Computed values

| crystal | symmetry | system | theory | remark | result |
|---|---|---|---|---|---|
| ordered Ta₀.₂₅Nb₀.₇₅Co₂ | P3m1 | - | DFT-r2SCAN | - | density of states within about 0.4 eV of the Fermi energy 1.156 states/eV per atom; spin polarisation near the Fermi level -18.76 %; largest on-site spin moment 1.794 μB |
| D022 NbPd₃ | - | zinc substituting for palladium (site 2 of 2), on 1 of 27 sublattice sites | r²SCAN+SOC | - | density of states within about 0.4 eV of the Fermi energy 0.499 states/eV per atom |
| Cu₂SbTe₃ | Cc | cobalt substituting for copper (site 1 of 2), on 1 of 12 sublattice sites | SOGGA11 | - | density of states within about 0.4 eV of the Fermi energy 0.488 states/eV per atom |
| Mn6BGe2 | P31m | neutral Mn-on-Ge antisite, 27-atom cell | DFT-PBEsol | doubtful | density of states within about 0.4 eV of the Fermi energy 0.934 states/eV per atom; spin polarisation near the Fermi level 35.74 %; total spin moment per cell 15.96 μB; largest on-site spin moment 2.607 μB |
| Rh₃Ta₄ | P6/mmm | neutral vacant rhodium site, 28-site supercell | DFT-r2SCAN | - | density of states within about 0.4 eV of the Fermi energy 0.743 states/eV per atom |
| CN₄Nb₃V₂ | P3m1 | - | HSE12 | - | density of states within about 0.4 eV of the Fermi energy 0.241 states/eV per atom |
| D022 Pd₃V | - | molybdenum substituting for vanadium, 20% Mo substitution | MN15-L | doubtful | density of states within about 0.4 eV of the Fermi energy 0.811 states/eV per atom; spin polarisation near the Fermi level 39.75 %; total spin moment per cell 7.04 μB; largest on-site spin moment 2.221 μB |
| Ti2CGe MAX phase | P63/mmc | - | DFT (LDA) | - | density of states within about 0.4 eV of the Fermi energy 0.425 states/eV per atom |
| FeRu₈Sc₆Sn₃ | P3̄1m | long dopant–dopant distance | DFT-r2SCAN | - | density of states within about 0.4 eV of the Fermi energy 0.560 states/eV per atom; spin polarisation near the Fermi level -3.99 %; total spin moment per cell 5.087 μB; largest on-site spin moment 2.807 μB |
| CCrGaTa | P6̄m2 | neutral vacant chromium site, 32-site supercell | DFT-HSE06 | - | density of states within about 0.4 eV of the Fermi energy 0.268 states/eV per atom; spin polarisation near the Fermi level 29.52 %; total spin moment per cell 13.38 μB; largest on-site spin moment 2.339 μB |
| Sr3Cu2Zn2As4 | P-3m1 | Ni substituting for Cu, 1 in 6 | DFT-r2SCAN | - | density of states within about 0.4 eV of the Fermi energy 0.107 states/eV per atom |
| Hf₂Sb₃Sn | P4̄m2 | neutral carbon in an interstitial position, 24-site supercell | DFT-HSE06 | - | density of states within about 0.4 eV of the Fermi energy 0.258 states/eV per atom |
| AuNNiSr₂ | P4/mmm | neutral hydrogen in an interstitial position, 30-site supercell | DFT-r2SCAN | - | density of states within about 0.4 eV of the Fermi energy 0.480 states/eV per atom |
| Fe5Co3Pt8 | Pm | - | DFT-PBEsol | - | density of states within about 0.4 eV of the Fermi energy 0.881 states/eV per atom; spin polarisation near the Fermi level -43.46 %; largest on-site spin moment 3.016 μB |
| Ba₃O₉Ru₂Zn | P3̄m1 | rhenium substituting for ruthenium, on 1 of 4 sublattice sites | DFT-PBEsol | - | density of states within about 0.4 eV of the Fermi energy 0.473 states/eV per atom |
| As₂AuTi₆ | P31m | neutral vacant titanium site (11-fold site), 27-site supercell | DFT-PBEsol | doubtful: a label or description may not fit the structure that was computed | density of states within about 0.4 eV of the Fermi energy 0.900 states/eV per atom |
| Hf₂N₆Ti₃Zr | Cm | bismuth substituting for titanium (site 3 of 3), 16.7% Bi substitution | optB88-vdW | - | density of states within about 0.4 eV of the Fermi energy 0.388 states/eV per atom |
| CaCu4In | F-43m | neutral Ca vacancy, 24-atom cell | DFT-PBEsol | - | density of states within about 0.4 eV of the Fermi energy 0.479 states/eV per atom |
| Ti2W5 | R-3m | Ta substituting for W (next to 6 Ti and 8 W), 20% Ta | DFT-HSE06 | - | density of states within about 0.4 eV of the Fermi energy 0.763 states/eV per atom |
| Ta2Nb2MoSe10 | R3m | neutral Ta vacancy (site 2 of 2), 45-atom cell | HISS | - | density of states within about 0.4 eV of the Fermi energy 0.449 states/eV per atom |
| Mg₂Sr₃ | P4/mmm | - | r²SCAN-L | - | density of states within about 0.4 eV of the Fermi energy 1.008 states/eV per atom |
| OScZr₃ | R3̄m | tungsten substituting for zirconium, on 1 of 21 sublattice sites | DFT-r2SCAN | - | density of states within about 0.4 eV of the Fermi energy 0.924 states/eV per atom |
| MnRuV₆ | Amm2 | neutral vanadium on the ruthenium site, 32-site supercell | HSE03 | - | density of states within about 0.4 eV of the Fermi energy 0.849 states/eV per atom |
| LaYAl2 | P4/mmm | In substituting for Al, 1 in 16 | EV93 | - | density of states within about 0.4 eV of the Fermi energy 0.512 states/eV per atom |
| CrRh₃ | Pm3̄m | gallium substituting for rhodium, on 1 of 24 sublattice sites | DFT-r2SCAN | doubtful | density of states within about 0.4 eV of the Fermi energy 0.980 states/eV per atom; spin polarisation near the Fermi level 24.10 %; largest on-site spin moment 2.840 μB |
| Co₇V | Fm3̄m | neutral vacant cobalt site (next to 10 Co and 2 V), 32-site supercell | LDA (VWN) | doubtful | density of states within about 0.4 eV of the Fermi energy 1.349 states/eV per atom; spin polarisation near the Fermi level -38.68 %; total spin moment per cell 31.01 μB; largest on-site spin moment 1.691 μB |
| AsPt₈Sc₂ | P4/mmm | neutral vacant platinum site (site 2 of 3), 33-site supercell | BEEF-vdW | - | density of states within about 0.4 eV of the Fermi energy 0.384 states/eV per atom |
| AgPt₂ | P3 | neutral platinum on the silver site (next to 3 Ag and 9 Pt), 36-site supercell | DFT-PBEsol | - | density of states within about 0.4 eV of the Fermi energy 0.930 states/eV per atom |
| CrN₄Ti₃ | Pmmm | neutral vacant chromium site, 32-site supercell | DFT-r2SCAN | - | density of states within about 0.4 eV of the Fermi energy 0.374 states/eV per atom; spin polarisation near the Fermi level -7.57 %; largest on-site spin moment 2.456 μB |
| Hf₂Se₁₀Ti₂V | - | arsenic substituting for selenium (next to 1 Hf and 2 Ti) in a sheet, 5% As substitution | DFT (LDA) | - | density of states within about 0.4 eV of the Fermi energy 0.400 states/eV per atom |
| Cr₄KO₈ | I4/m | - | OFR2 | - | density of states within about 0.4 eV of the Fermi energy 0.315 states/eV per atom; spin polarisation near the Fermi level 100 %; largest on-site spin moment 2.286 μB |
| Ni₄Ti₃ | R3̄ | bismuth substituting for titanium, on 1 of 12 sublattice sites | r²SCAN+SOC | doubtful: the cells may differ in a second way, such as a distortion that only some of them made, so their differences needn't come from the stated change | density of states within about 0.4 eV of the Fermi energy 0.670 states/eV per atom |